| crystal | space group | system | method | remark | result |
|---|---|---|---|---|---|
| trigonal Al2NP | P3m1 | - | DFT-PBE | - | bulk modulus 106 GPa |
| CsCuVN2 | P-4m2 | - | DFT-r2SCAN | doubtful | maximum atom-resolved spin moment 1.035 Bohr magnetons |
| hexagonal tin monocarbide (SnC) | P63mc | - | DFT-PBEsol | - | density 6.816 g/cm^3; mean distance to the closest neighbouring atom 2.178 Å; unit-cell edge length a 3.556 Å; c-axis length 11.63 Å; ⟨d⟩ from the Sn site to its 4 NNs 2.179 Å |
| tetragonal HfTa2C3 | I4/mmm | - | DFT-PBEsol | - | mean density of states in a window of roughly ±0.4 eV centred on EF 0.284 states/eV per atom |
| orthorhombic GeSi3 | Imm2 | +0.5% biaxial strain in the (010) plane | PBE0@PBE | - | theoretical smallest direct gap 1.793 eV |
| CdMnTe2 | Pm | - | PET-OMat-S (machine-learned potential) | - | volume per atom 34.1 Å^3/atom |
| monoclinic GeSi2 | Cm | - | vdW-DF-cx | doubtful | average electron effective mass 0.29 m_e |
| trigonal InGe2SbTe5 | P3m1 | - | HSE03 | - | theoretical smallest direct gap 0.706 eV |